First-principles data

Na2HgSnSe4 [I-4], wavelength: 470, thickness: 500, diameter: 20, bias: 1.2, gap: HSE06, bands: semilocal, electron mobility: 150 / a photodiode's simulation (drift-diffusion from r2SCAN+rVV10 and HSE06, with an input set by hand) (remark: with an input set by hand) / quantum efficiency at 470 nm: 98 % / saturation current density: 4376.1 A/cm²